Simulation summary

SbB2O4F [P32], electrons / HSE06 + SOC / max. power factor/τ (T = 300 K) 8.8 ×10¹⁰ W/(m K² s) / max. power factor/τ (T = 600 K) 11 ×10¹⁰ W/(m K² s) / max. power factor/τ (T = 900 K) 12 ×10¹⁰ W/(m K² s)
Ba3Sc4O9 [R-3, No. 148] / DFT (r2SCAN) / nearest-neighbour bond length d(Sc–O) 2.07 Å / nearest-neighbour bond length d(Ba–O) 2.68 Å
Ag2Ga2GeO6 [C2/m] / DFT (r2SCAN) / effective longitudinal optical phonon frequency 67 meV
CuAlTeSe [Cc, No. 9] / DFT (r2SCAN) (remark: signs depend on the cell's orientation) / electronic contribution to the Pockels coefficient r42 -1.09 pm/V / electronic contribution to the Pockels coefficient r51 1.02 pm/V / electronic contribution to the Pockels coefficient r23 -1.10 pm/V / electronic contribution to the Pockels coefficient r13 1.03 pm/V / electronic contribution to the Pockels coefficient r53 0.74 pm/V / electronic contribution to the Pockels coefficient r31 0.74 pm/V